Relaxed structures from a DFT study of Ca on La's site next to Ca on La's site in LaAlO3 (R-3c)

They can include metastable forms and reference structures, such as a clean host or a free molecule. Learned potentials proposed many of the starting structures, and made any amorphous part.

A periodic cell (Al66Ca2La64O198), relaxed in r2SCAN:
330
Lattice="-8.0532 10.8488 -8.7407 -8.0532 -10.8488 8.7407 5.3688 9.299 13.1111" pbc="T T T"
O -6.63 8.379 -5.476
O -9.316 8.659 -5.464
La -8.048 10.852 -5.465
Al -8.039 7.745 -4.377
O -10.573 4.647 -3.281
La -8.049 4.651 -3.28
O -5.193 4.655 -3.282
O -6.778 6.839 -3.286
O -9.458 7.106 -3.272
O -4.095 7.119 -3.271
O -7.89 9.302 -3.29
La -5.358 9.304 -3.275
O -6.784 11.766 -3.269
Al -10.73 6.188 -2.189
Al -5.361 6.204 -2.187
Al -8.043 10.844 -2.186
O -13.593 3.104 -1.088
La -10.737 3.101 -1.094
O -8.217 3.093 -1.086
La -5.365 3.103 -1.101
O -2.826 3.122 -1.103
O -12.011 5.293 -1.104
O -6.631 5.285 -1.106
O -9.317 5.547 -1.094
O -3.943 5.571 -1.087
La -8.05 7.747 -1.084
O -5.526 7.747 -1.089
O -3.947 9.936 -1.099
O -6.625 10.207 -1.095
La -5.366 12.399 -1.093
Al -10.742 0.001 -0.001
Al -0.001 0.007 0.001
Al -8.05 4.65 -0.004
Al -2.679 4.667 0.003
Al -5.362 9.301 0.001
O -14.844 -0.909 1.09
O -9.472 -0.915 1.081
O -4.101 -0.906 1.085
O -12.159 -0.625 1.104
O -6.785 -0.63 1.093
O -1.424 -0.611 1.119
La -13.421 1.553 1.092
O -10.575 1.555 1.079
La -8.061 1.559 1.093
O -5.207 1.553 1.082
La -2.682 1.56 1.091
O 0.175 1.562 1.082
O -12.152 3.745 1.084
O -6.779 3.75 1.078
O -1.412 3.742 1.08
O -9.464 4.014 1.105
O -4.099 4.008 1.095
La -10.73 6.207 1.098
O -7.891 6.206 1.081
La -5.367 6.203 1.087
O -2.536 6.191 1.113
O -9.474 8.39 1.091
O -4.108 8.384 1.091
O -6.785 8.661 1.101
La -8.05 10.839 1.098
O -5.206 10.851 1.091
La -2.666 10.87 1.092
O -6.786 13.043 1.086
O -4.098 13.308 1.105
La -5.366 15.496 1.092
O -4.104 17.686 1.088
Al -8.056 -1.551 2.176
Al -13.421 -1.548 2.184
Al -2.69 -1.549 2.19
Al -10.741 3.1 2.185
Al -5.371 3.103 2.17
Al 0 3.103 2.182
Al -8.057 7.749 2.186
Al -2.691 7.747 2.19
Al -5.37 12.398 2.185
La -5.394 0.008 3.222
O -6.654 2.197 3.241
O -1.275 2.168 3.25
O -9.315 -2.46 3.276
O -3.949 -2.485 3.254
O -12 -2.187 3.28
O -6.633 -2.184 3.268
O -13.591 -0.002 3.284
La -10.739 0.011 3.278
O -8.223 0.001 3.262
O -2.889 -0.011 3.329
O -12.014 2.185 3.259
O -9.334 2.448 3.278
O -3.962 2.455 3.282
O -10.897 4.644 3.285
La -8.072 4.642 3.274
O -5.53 4.645 3.287
O -0.179 4.646 3.287
La -2.682 4.655 3.275
O -9.323 6.829 3.264
O -3.96 6.841 3.279
O -6.645 7.103 3.288
O -1.274 7.112 3.293
O -8.221 9.293 3.283
La -5.368 9.303 3.274
O -2.844 9.302 3.275
O -6.646 11.484 3.266
O -1.285 11.512 3.29
O -3.965 11.757 3.293
O -5.538 13.944 3.28
La -2.676 13.935 3.276
O -3.954 16.13 3.267
Al -10.737 -3.096 4.371
Al -5.367 -3.112 4.354
Al -8.047 1.544 4.387
Al -13.42 1.554 4.371
Al -2.686 1.566 4.38
Al -10.739 6.201 4.369
Al -5.371 6.209 4.37
Al 0 6.208 4.372
Al -8.06 10.843 4.37
Al -2.687 10.85 4.372
Al -5.368 15.496 4.365
O -6.777 -3.745 5.437
O -5.193 -1.578 5.432
La -8.082 -1.518 5.432
O -6.719 0.607 5.379
O -7.905 3.112 5.422
O -2.485 3.129 5.424
La -5.413 3.158 5.403
O 1.273 5.289 5.448
O -10.579 7.755 5.449
La -10.728 -6.19 5.463
O -7.899 -6.195 5.473
La -5.37 -6.198 5.457
O -9.463 -3.992 5.47
O -4.092 -4.018 5.451
La -2.634 -1.584 5.458
O -10.573 -1.545 5.465
O -12.147 0.642 5.455
O -1.422 0.641 5.464
O -9.457 0.899 5.466
O -13.252 3.103 5.46
La -10.72 3.09 5.469
La 0.007 3.103 5.457
O -9.459 5.306 5.461
O -4.099 5.291 5.462
O -6.768 5.544 5.492
O -12.149 5.565 5.474
O -1.413 5.583 5.5
La -8.062 7.739 5.458
O -5.214 7.748 5.463
La -2.682 7.75 5.46
O 0.178 7.752 5.461
O -6.787 9.935 5.457
O -1.417 9.937 5.461
O -9.467 10.21 5.476
O -4.101 10.205 5.471
O -7.889 12.396 5.459
La -5.367 12.397 5.46
O -2.532 12.398 5.473
La -0.007 12.395 5.452
O -4.104 14.588 5.46
O -1.417 14.865 5.471
La -2.685 17.045 5.461
O -4.12 1.034 5.57
Al -5.279 -0.074 6.405
Al -8.028 -4.616 6.547
Al -10.718 0.011 6.568
Al -8.057 4.604 6.564
Al -2.697 4.624 6.551
Al -5.372 9.298 6.552
Al -0.001 9.293 6.556
Al -2.684 13.947 6.557
O -3.9 -0.674 7.544
La -8.056 -7.734 7.646
La -10.724 -3.082 7.648
O -8.104 -2.978 7.594
O -1.244 -0.928 7.643
O -10.915 1.559 7.646
O -4.035 3.579 7.581
O 1.396 3.739 7.628
O -9.349 3.752 7.63
O -6.613 3.868 7.632
La -10.731 6.188 7.643
La -5.389 6.22 7.639
La 0.004 6.192 7.64
O 2.514 6.196 7.65
O -6.64 8.38 7.639
O -1.282 8.352 7.623
O -9.317 8.629 7.64
O -3.958 8.64 7.647
La -8.058 10.843 7.645
La -2.688 10.848 7.648
O -3.953 13.035 7.644
O -6.637 13.306 7.65
La -5.368 15.489 7.638
O -2.846 15.495 7.65
La 0.003 15.495 7.646
O -9.301 -5.489 7.669
O -6.628 -5.268 7.652
La -5.321 -3.126 7.688
O -2.829 -3.122 7.658
O -6.608 -0.784 7.679
O -9.322 -0.619 7.68
La -2.636 1.517 7.675
O -0.156 1.541 7.657
Ca -8.26 1.608 7.686
O -12.025 4.013 7.666
O -1.302 3.989 7.665
O -2.899 6.139 7.689
O -8.172 6.155 7.675
O 1.41 8.658 7.662
O -5.531 10.841 7.653
O -0.176 10.835 7.663
O -1.265 13.311 7.655
O -6.135 0.638 7.914
Al -5.369 -6.197 8.743
Al -2.706 -1.538 8.737
Al -10.739 3.101 8.737
Al -0.002 3.096 8.741
Al -8.051 7.739 8.746
Al -2.694 7.744 8.744
Al 2.685 7.746 8.739
Al -5.37 12.398 8.74
Al 0.003 12.399 8.74
Al -8.099 -1.505 8.811
Al -5.378 3.212 8.864
O -4.16 2.124 9.741
O -6.785 -6.82 9.846
La -8.049 -4.633 9.845
O -5.199 -4.637 9.819
O -6.797 -2.466 9.816
O -9.487 -2.229 9.822
O -4.111 -2.173 9.826
O -2.497 0.002 9.814
O -9.468 2.202 9.828
O -1.426 2.463 9.846
La -8.087 4.63 9.838
O -10.584 4.654 9.832
O -5.159 4.715 9.817
O 0.154 4.652 9.824
O -6.785 6.848 9.839
O -1.416 6.84 9.826
O -9.475 7.113 9.84
O 1.27 7.112 9.844
O -7.898 9.305 9.822
La -5.374 9.306 9.836
O -2.507 9.313 9.812
La 0.003 9.299 9.827
O 2.852 9.301 9.832
O -4.101 11.488 9.829
O 1.268 11.488 9.831
O -6.788 11.766 9.841
O -1.415 11.777 9.846
O -7.93 -0.038 9.911
O -6.766 2.525 9.879
La -2.644 4.661 9.852
O -4.099 7.154 9.867
Ca -5.38 -0.023 10.03
Al -5.372 -3.074 10.916
Al -8.033 1.539 10.898
Al -2.722 1.532 10.902
Al -10.745 6.2 10.927
Al -5.368 6.219 10.938
Al 0.006 6.201 10.924
Al -8.058 10.852 10.924
Al -2.681 10.851 10.922
Al 2.689 10.853 10.922
O -6.642 -8.383 12.027
La -5.364 -6.19 12.02
O -6.64 -4.02 11.997
O -3.955 -3.744 12.014
O -5.535 -1.564 12.046
La -8.043 -1.523 12.017
La -2.703 -1.543 11.996
O -3.958 0.635 12.012
O -1.282 0.91 12.026
O -8.22 3.098 12.027
La -5.393 3.069 12.043
O -2.888 3.101 11.982
La -0.004 3.084 12.016
O -6.631 5.274 12.004
O -1.273 5.278 12
O -9.322 5.561 12.02
O -3.951 5.581 12.032
O 1.414 5.559 12.021
O -10.911 7.748 12.029
La -8.058 7.749 12.017
O -0.161 7.747 12.019
O -5.549 7.75 12.035
La -2.685 7.756 12.018
La 2.682 7.75 12.018
O -9.322 9.932 12.007
O -3.954 9.929 12.002
O 1.421 9.945 12.011
O -6.639 10.214 12.019
O -1.265 10.21 12.015
O 4.102 10.218 12.025
O -6.649 0.913 12.054
Al -5.371 -0.002 13.112
Al -8.052 4.649 13.108
Al -2.695 4.647 13.104
Al 0.001 9.303 13.098
La -5.366 -3.095 14.196
O -4.1 -0.902 14.206
O -6.784 -0.631 14.228
La -2.687 1.538 14.193
O -5.201 1.554 14.204
O -6.785 3.74 14.204
O -1.423 3.724 14.177
O -4.102 4.014 14.211
O 1.268 4.012 14.207
O -7.885 6.205 14.193
La -5.37 6.198 14.2
O -2.516 6.197 14.201
La 0.003 6.193 14.197
O 2.853 6.208 14.19
Al -5.368 -6.199 15.294
Al -2.685 -1.556 15.292
Al -5.366 3.097 15.301
Al -0.002 3.094 15.289
O -3.953 -2.469 16.378
La -5.367 -0.003 16.386
O -2.836 -0.011 16.397
O -6.633 2.18 16.383
O -1.268 2.187 16.383
O -3.948 2.459 16.395
O -5.524 4.646 16.399
La -2.682 4.649 16.385
O -0.165 4.643 16.372
Al -2.683 1.55 17.481
La -2.684 -1.549 18.571
O -1.418 0.645 18.572
O -4.1 0.913 18.576
